Simulation summary

Ti₆SiN₄ (Cmcm) was studied in r²SCAN, where its ρ(300 K) equals 62 micro-ohm cm.